Simulation summary

Within r2SCAN+rVV10, the reaction TiCl4 → TiCl3* + Cl* (dissociative adsorption) on bare Nb(110) (1.23 nm² cell) (remark: a more strongly bound state lies off this path) is found to have a zero-point correction to the adsorption energy before reaction of 0.01 eV. The reaction Sb(CH3)3(g) → Sb(CH3)2* + CH3* (dissociative adsorption; Sb(CH3)2 goes to the Ga atom and CH3 to the As atom) at two bonded surface atoms (bare Ga and bare As) on adsorbate-free GaAs(111)A in its (2×2) phase (A = 1.66 nm² per surface cell) was studied in r2SCAN+rVV10, where its zero-point correction to the adsorption energy before reaction equals 0.04 eV and its zero-point correction to the reaction energy (from the separated reactants to the product) equals 0.06 eV. The reaction N2H4(g) → NH2* + NH2* (dissociative adsorption; NH2 goes to the In rest atom and NH2 to the In adatom) at an adatom and the nearest rest atom (bare In and bare In) on clean In-adatom InN(0001)-(2×2) surface (A = 1.30 nm² per surface cell) was studied in r2SCAN+rVV10, where its zero-point correction to the adsorption energy before reaction equals 0.08 eV and its zero-point correction to the reaction energy (from the separated reactants to the product) equals -0.03 eV. Within r2SCAN+rVV10, the etch step (*N)2(*NH)SiF + CF4(g) → (*N)2SiF2 + *NH(CF3) (CF4 breaking the Si-N back bond (to *NH)) on β-Si<sub>3</sub>N<sub>4</sub>(0001) slab covered with 6.0 F/nm² and 6.0 NH/nm² (simulation cell of 1.50 nm²) is found to have a zero-point correction to the adsorption energy before reaction of 0.01 eV and a zero-point correction to the reaction energy (from the separated reactants to the product) of 0.05 eV. The reaction O-H* + TiCl4 → O-TiCl3* + HCl (first ligand exchange) on hydroxylated α-Al<sub>2</sub>O<sub>3</sub> (1-102) with terminal and bridging OH densities of 4.1 and 4.1 nm⁻² respectively (in-plane supercell area of 1.22 nm²) was studied in r2SCAN+rVV10, where its zero-point correction to the adsorption energy before reaction equals 0.06 eV. The etch step (*Ge)(*GeH)2Ge• + CF3I(g) → (*Ge)(*GeH)2GeI + CF3(g) (the dangling bond taking I from CF3I) on H-covered Ge(110) with one adatom bound to each topmost Ge (simulation cell of 1.36 nm²) was studied in r2SCAN+rVV10, where its zero-point correction to the adsorption energy before reaction equals 0.01 eV and its zero-point correction to the reaction energy (from the separated reactants to the separated products) equals -0.02 eV.